Simulation summary

We ran HSEsol on Zn3Se2Te (P3m1) and found that its calculated energy band gap is 1.33 eV.

We ran DFT-HSE06 on K2NbVS4 (P-6m2) and found that its calculated energy band gap is 0.43 eV.

When C2N4O4S3 (C2/c) (1.5 GPa) is calculated with HSE06+D3(BJ), the calculated energy band gap is 2.63 eV.

When U2N2S (P-3m1) is calculated with HSE03, the calculated energy band gap is 0.00 eV.

We ran AM05 on BaSrMg5Hg5 (Pmmm) (in the unit cell of BaSrMg5Ag5) and found that its calculated energy band gap is 0.00 eV.

We ran DFT-r2SCAN on La2Mo2C3 (C2/m) and found that its calculated energy band gap is 0.00 eV.

We ran HSE06+D3(BJ) on TiSnSSe3 (Cm) (+2% biaxial strain parallel to (100)) and found that its calculated energy band gap is 0.00 eV.

When YScH2ClI3 (P3m1) is calculated with r2SCANh, the calculated energy band gap is 3.04 eV.